Simulation summary

crystal, space group, case, method, remark, result
Ti₄IrRh, P4/mmm, "neutral Rh-on-Ir antisite defect (RhIr), simulation box of 24 atoms", DFT (LDA), -, density of states within about 0.4 eV of the Fermi level 0.644 states/eV per atom
VZn₂Ga, P4/mmm, -, BEEF-vdW, -, density of states within about 0.4 eV of the Fermi level 0.431 states/eV per atom; shear modulus (Hill average) 73.18 GPa; Young's modulus (Hill average) 180.6 GPa; elastic constant C11 199.8 GPa; elastic constant C12 77.01 GPa; elastic constant C13 66.92 GPa
BaScP, P4/nmm, "neutral Sc-on-Ba antisite defect (ScBa), simulation box of 24 atoms", DFT (LDA), -, density of states within about 0.4 eV of the Fermi level 1.134 states/eV per atom
Mg₄Rh₂AuCu, R-3m, "neutral missing Cu atom (VCu), simulation box of 32 atoms", DFT-r2SCAN, -, density of states within about 0.4 eV of the Fermi level 0.351 states/eV per atom
Cu2GeTe3, Cc, "Bi substituting for Ge, 1 in 6", HISS, -, density of states within about 0.4 eV of the Fermi level 0.131 states/eV per atom
La₂Cr₂C₃, C2/m, "neutral missing La atom (VLa), simulation box of 28 atoms", DFT-r2SCAN, -, density of states within about 0.4 eV of the Fermi level 0.569 states/eV per atom
Ta3WO6, R3, "Zr substituting for Ta (site 3 of 3), 1 in 12", mBEEF, "doubtful: the cells may differ in a second way, such as a distortion that only some of them made, so their differences needn't come from the stated change", density of states within about 0.4 eV of the Fermi level 0.333 states/eV per atom
Ti₁₃Mo₁₃SiC₂₅, R3, -, SCAN+rVV10, -, density of states within about 0.4 eV of the Fermi level 0.101 states/eV per atom
BaPd₃Ga₂, P6/mmm, "Pd-site Au (AuPd), 1 out of 18", vdW-DF3-opt2, -, density of states within about 0.4 eV of the Fermi level 0.387 states/eV per atom
CsCl-type PdIn, -, "In-site Sb (SbIn), 1 out of 16", SG4, -, density of states within about 0.4 eV of the Fermi level 0.330 states/eV per atom
AgLiMnAsTe₄, I-4, -, r2SCAN+SOC, -, "density of states within about 0.4 eV of the Fermi level 0.224 states/eV per atom; largest spin moment on one atom 4.081 μB; largest orbital moment on one atom, in size 0.037 μB"
NbCr2SeS5, Cm, -, r2SCAN+rVV10, -, density of states within about 0.4 eV of the Fermi level 0.370 states/eV per atom; spin polarisation near the Fermi level 55.79 %; largest spin moment on one atom 2.848 μB; energy of mixing from NbCr2Se6 and NbCr2S6 in the C2/m structure -7.494 meV/atom
Ag₅InSn, C2/c, "neutral Sn-on-In antisite defect (SnIn), simulation box of 28 atoms", DFT-PBEsol, -, density of states within about 0.4 eV of the Fermi level 0.260 states/eV per atom
SrPd2SiAs, I4mm, "neutral As vacancy, 25-atom cell", DFT-PBEsol, -, density of states within about 0.4 eV of the Fermi level 0.492 states/eV per atom
YbRh2Si2, I4/mmm, -, DFT (LDA), -, density of states within about 0.4 eV of the Fermi level 0.348 states/eV per atom
Mn₃Si₂Te₆ (manganese silicon telluride), P-31c, "neutral Te-on-Si antisite defect (TeSi), simulation box of 44 atoms", DFT-PBEsol, "not the ground state; doubtful: the moment doesn't fit the electron count, so bands are partly filled on this k-mesh", density of states within about 0.4 eV of the Fermi level 0.594 states/eV per atom; spin polarisation near the Fermi level -20.74 %; net spin moment of the cell 47.37 μB; largest spin moment on one atom 4.100 μB
ordered Ta₀.₅Nb₀.₅W₂Mo, P-4m2, "neutral B interstitial defect (Bᵢ), simulation box of 32 atoms", DFT-HSE06, -, density of states within about 0.4 eV of the Fermi level 0.356 states/eV per atom
ordered Ba₀.₅Sr₀.₅PdZn, P-3m1, "Zn-site Au (AuZn), 1 out of 8", DFT-HSE06, doubtful, density of states within about 0.4 eV of the Fermi level 0.322 states/eV per atom
HfVMo₁₄, Cmmm, "neutral missing Mo atom (Va_Mo) (site 6 of 6), simulation box of 32 atoms", DFT-HSE06, -, density of states within about 0.4 eV of the Fermi level 0.492 states/eV per atom
Ru3RhAl4, P4/mmm, "Sn substituting for Al (next to 4 Rh and 4 Ru), 1 in 16", DFT-HSE06, doubtful, density of states within about 0.4 eV of the Fermi level 0.405 states/eV per atom
A15 Ta₃Au, -, -, optB86b-vdW, -, density of states within about 0.4 eV of the Fermi level 1.125 states/eV per atom
Zr3RuLiZn, I4/mmm, -, DFT-PBEsol, -, density of states within about 0.4 eV of the Fermi level 0.747 states/eV per atom; shear modulus (Hill average) 48.95 GPa; Young's modulus (Hill average) 128.6 GPa; highest zone-centre vibration of the computed cell 408.4 cm⁻¹; energy of mixing from Zr3RuZn2 and Zr3RuLi2 in the P4/mmm structure -39.62 meV/atom; Poisson's ratio (Hill average) 0.313
ZrPdIn₅, P4/mmm, "neutral Zr-on-Pd antisite defect (ZrPd), simulation box of 28 atoms", HSE12s, -, density of states within about 0.4 eV of the Fermi level 0.405 states/eV per atom
ZrRuCoGa, F-43m, "neutral missing Ga atom (VGa), simulation box of 32 atoms", DFT (LDA), -, density of states within about 0.4 eV of the Fermi level 0.585 states/eV per atom